First-principles data

compound  symmetry  system  functional  remark  formation energy E_f [eV]
intermetallic CaPt4Ag  F-43m  neutral V(Pt) defect, 24-atom cell, from the pure elements  HSE  doubtful: it includes the strain energy of another functional's geometry  2.0